Calculated properties

hybrid DFT (HSE06) run on LaCN2F (Cmcm), As atom occupying a N lattice site, 1-in-20 replacement (remark: doubtful: two programs disagree under PBEsol) finished: energy of substitution = 3.8 eV
DFT (PBEsol) run on Cu3SbS4 (P-43m), Zn atom occupying a Cu lattice site, 1-in-12 replacement finished: energy of substitution = -0.6 eV